formula	symmetry	theory	effective mass of electrons [m₀]
MgY2O4	I4/mmm	r²SCAN	0.52